[r2SCAN+rVV10] OH-terminated amorphous Al2O3 (7.2 OH nm⁻²), Mo(CO)6 adsorbed on a full inhibitor layer of (dimethylamino)dimethyl(octyl)silane (bound by SiMe2(nOct)(NMe2) + H* → SiC10H23* + C2H7N; 2.7 per nm²), 1.11 nm² of surface per supercell (remark: one patch of a glass that a learned potential made; the slab has a lower form): shortest distance from the molecule's C to an inhibitor's H = 2.72 Å, height of the precursor's Mo above the undisturbed layer's top heavy atom = -2.4 Å, net Bader charge of the adsorbed molecule = -0.05 e
[r2SCAN+rVV10] bare W(110) surface, tricarbonyl(cycloheptatriene)molybdenum adsorbed on a full inhibitor layer of acetylacetone (enol) (bound by Hacac → C5H7O2* + ½ H2; 2.7 per nm²), 1.48 nm² of surface per supercell: shortest distance from the molecule's C to an inhibitor's H = 2.59 Å, height of the precursor's Mo above the undisturbed layer's top heavy atom = 3.6 Å, net Bader charge of the adsorbed molecule = -0.01 e